Cs₂CdSnCl₆ (Fm3̄m) / HSE06 hybrid DFT / theoretical energy gap: 2.7 eV
BaNiIn (P6̄m2) / HSEsol / theoretical energy gap: 0.0 eV
ZrAuCu (P6̄m2) / HSE06 hybrid DFT / theoretical energy gap: 0.0 eV
Hf₃Ga₅ (Pmmm) / r2SCAN meta-GGA / theoretical energy gap: 0.0 eV
Y₂ZrAg₃ (P3̄m1), lattice parameters set to Y₂ZrRh₃ values / HSE06 hybrid DFT / theoretical energy gap: 0.0 eV
CdSnAsSb (R3m), on the lattice of ZnSnAsSb / optB88-vdW / theoretical energy gap: 0.0 eV
Sc₂HfCu (P4/mmm), +1% axial strain in the [001] direction / HSE12s+SOC / theoretical energy gap: 0.0 eV
bismuthinite (Bi2S3) (Pnma), +1.5% biaxial strain in the (100) plane / evGW0@r2SCAN / theoretical energy gap: 1.9 eV; vs lab value: unstrained Bi2S3 (orthorhombic, Pnma): band gap 1.3 eV
KScSe₂ (P3̄m1) / HSE06 hybrid DFT / theoretical energy gap: 2.4 eV
TiNi₂Si (P6₃/mmc) / HSE06 hybrid DFT / theoretical energy gap: 0.0 eV
AlBAs₂ (P4̄m2), (001) in-plane biaxial strain of +1.5% / HSE06 hybrid DFT / theoretical energy gap: 1.2 eV
H₂InBr₅ (P1) / DD-r2SCANH / theoretical energy gap: 5.5 eV